Computed values

DFT-HSE06 gives Br2CsGeI [Amm2] a computed direct band gap of 1.12 eV and a computed E_gap with SO coupling of 1.06 eV. r²SCAN+rVV10 gives C2NbO4 [Amm2] a computed direct band gap of 2.27 eV.